Computed values

LAK gives a Re substitutional on Al (site 2 of 2) in D022 vanadium trialuminide (1 out of 27) an electronic DOS in a window of about ±0.4 eV centered on the Fermi energy of 0.390 states/eV per atom.
optB88-vdW gives the (010) surface of monoclinic HgCd<sub>2</sub>Te<sub>3</sub> (Cc, #9) (t<sub>film</sub> = 6.9 Å) a calculated lowest direct band-gap energy E<sub>dir</sub> of 1.235 eV.
DFT (r2SCAN) gives Mo substituting for V in Bi4V2O11 (P-1) (1 in 4) (remark: doubtful: differences from other cells or methods may come from unequal k-meshes, smearings or other settings) a maximum local spin moment of 0.384 Bohr magnetons.
HISS gives Pb substituting for Sn (next to 4 S and 2 Se) in a sheet of HfSn2S3Se3 (16.7% Pb) an ionisation energy of 7.00 eV.
DFT (PBEsol) predicts that the (110) surface of tetragonal CuNi<sub>2</sub>Ru<sub>2</sub> (I4/mmm, #139) (t<sub>film</sub> = 7.4 Å) has an electronic DOS in a window of about ±0.2 eV centered on the Fermi energy of 1.181 states/eV per atom.
DFT (r2SCAN) predicts that cubic Zn<sub>2</sub>V<sub>3</sub>N (P4<sub>1</sub>32, #213) has a V/N of 11.6 Å3/atom.
DFT (PBEsol) predicts that the (101) surface of tetragonal AlMo<sub>2</sub>Ti<sub>3</sub> (P4/mmm, #123) (t<sub>film</sub> = 12.1 Å) has a calculated bandgap energy of 0.00 eV.
r²SCAN+rVV10 gives a neutral Li interstitial defect in orthorhombic lutetium orthoaluminate (Imma, #74) (40 atoms/cell) a calculated widest gap in the density of states around E<sub>F</sub> of 4.656 eV and a calculated energy separation between the highest filled and lowest empty states of 0.137 eV.
DFT (LDA) predicts that Y2Ni3B6 (Cmmm) (remark: doubtful: it includes the strain energy of another functional's geometry) has a ΔH<sub>f</sub> of -0.62 eV atom⁻¹.
hybrid DFT (HSE06) gives a neutral N interstitial defect in hexagonal Sc<sub>2</sub>S (P6<sub>3</sub>mc, #186) (24-atom simulation cell, Sc-rich chemical potentials) (remark: doubtful: it includes the strain energy of another functional's geometry) a ΔE<sub>f</sub> of -3.89 eV.
DFT (PBEsol) predicts that Fe5Co3B8 (Cm) has a calculated bandgap energy of 0.00 eV.
DFT (LDA) predicts that a neutral Zn antisite on the Sn site in trigonal ordered Ba<sub>0.5</sub>Sr<sub>0.5</sub>ZnSn (P-3m1, #164) (24-atom supercell, elemental reference states) (remark: doubtful: it includes the strain energy of another functional's geometry) has a ΔE<sub>f</sub> of 2.06 eV.
DFT (r2SCAN) predicts that a Nb substitutional on Mo in hexagonal Ir<sub>3</sub>Mo (P6<sub>3</sub>/mmc, #194) (16.7% Nb-doped) has a lattice parameter a of 5.510 angstrom, a c lattice constant of 4.398 angstrom, a mean dopant–neighbour distance over the 12 closest atoms of 2.751 angstrom and a volume change per atom of 0.484 %.
DFT (r2SCAN) predicts that a Zr substitutional on Hf (7-fold site) in hexagonal Sn<sub>3</sub>AgHf<sub>5</sub> (P6<sub>3</sub>/mcm, #193) (1 out of 20) has an electronic DOS in a window of about ±0.4 eV centered on the Fermi energy of 0.640 states/eV per atom.
hybrid DFT (HSE06) gives tetragonal Ni<sub>2</sub>CeP<sub>2</sub> (I4/mmm, #139) an electronic DOS in a window of about ±0.2 eV centered on the Fermi energy of 0.315 states/eV per atom.
DFT (PBEsol) predicts that the (11-20) surface of hexagonal SnCu<sub>2</sub>Sr (P6<sub>3</sub>/mmc, #194) (t<sub>film</sub> = 8.8 Å) has a workfunction of 3.71 eV.
PBEsol+DMFT gives the (110) surface of tetragonal NiCo<sub>2</sub>Fe<sub>3</sub> (P4mm, #99) (t<sub>film</sub> = 5.2 Å) a calculated bandgap energy of 0.00 eV.
WC predicts that the (001) surface of RuAl2 (I4/mmm) (12.6 Å film) (remark: doubtful: it includes the strain energy of another functional's geometry) has a specific surface energy of 1.75 J m⁻².
DFT (r2SCAN) predicts that the (010) surface of ZrTiTe3 (P21/m) (7.6 Å film) has an ionisation energy of 4.72 eV.
HSE12s predicts that the (100) surface of AgCd2AlO4 (I-42m) (7.6 Å film) (remark: doubtful: this k-mesh is coarse for a metal) has an electron affinity (EA) of 5.88 eV.
HSE03 gives an As substitutional on Sb in hexagonal Y<sub>5</sub>Sb<sub>3</sub> (P6<sub>3</sub>/mcm, #193) (1 out of 12) an electronic DOS in a window of about ±0.4 eV centered on the Fermi energy of 0.664 states/eV per atom.
HSE12 predicts that a neutral H interstitial defect in tetragonal W<sub>7</sub>Ta (P-4m2, #115) (32 atoms/cell) has an electronic DOS in a window of about ±0.4 eV centered on the Fermi energy of 0.323 states/eV per atom.
vdW-DF gives a Sn substitutional on Mg (next to 10 Mg and 2 Ni) in hexagonal NiMg<sub>5</sub> (P-62m, #189) (1 out of 30) (remark: doubtful: it includes the strain energy of another functional's geometry) a substitutional energy of -0.18 eV.
HSE12s gives trigonal Nb<sub>4</sub>Ta<sub>3</sub>CN<sub>6</sub> (P3m1, #156) an electronic DOS in a window of about ±0.4 eV centered on the Fermi energy of 0.199 states/eV per atom.
DFT (PBEsol) predicts that the (11-20) surface of rhombohedral ZrHf<sub>3</sub>CN<sub>2</sub> (R3m, #160) (t<sub>film</sub> = 8.0 Å) has a specific surface energy of 2.74 J m⁻².
hybrid DFT (HSE06) gives a neutral Sn vacancy in SnZrCl6 (R-3) (32-atom cell) a calculated energy separation between the highest filled and lowest empty states of 1.411 eV.
PET-OMAD-S (machine-learned potential) predicts that a neutral B interstitial defect in tetragonal SnCu<sub>4</sub>Ba<sub>2</sub>Sb<sub>3</sub> (P-4m2, #115) (30-atom supercell, elemental reference states) has a ΔE<sub>f</sub> of 1.90 eV.
DFT (LDA) predicts that the (110) surface of cubic Al<sub>2</sub>CuCo (Fm-3m, #225) (t<sub>film</sub> = 10.2 Å) (remark: doubtful: it includes the strain energy of another functional's geometry) has a specific surface energy of 1.75 J m⁻².
r²SCAN+SOC gives a neutral vacancy on the Si sublattice in tetragonal GaPt<sub>4</sub>Si (P4/mmm, #123) (24 atoms/cell) an electronic DOS in a window of about ±0.4 eV centered on the Fermi energy of 0.329 states/eV per atom.
hybrid DFT (HSE06) predicts that Al9NiPt5 (R3) has a V/N of 15.6 Å3/atom.
r²SCAN+rVV10 predicts that orthorhombic Ti<sub>3</sub>O<sub>4</sub> (Fmmm, #69) has an electronic DOS in a window of about ±0.4 eV centered on the Fermi energy of 0.368 states/eV per atom.
hybrid DFT (HSE06) gives monoclinic In<sub>2</sub>Tl<sub>3</sub>I<sub>5</sub> (C2/m, #12) a lattice parameter a of 16.60 angstrom, a cell parameter along the b axis of 5.006 angstrom, a c lattice constant of 12.26 angstrom, a mass per unit volume of 5.532 g/cm^3, a mean NN distance of 3.531 angstrom and a conventional-cell β of 119.5 degrees.